Simulation summary

r2SCAN gives HfOsIrGa in F-43m an enthalpy of formation of -0.7 eV atom⁻¹.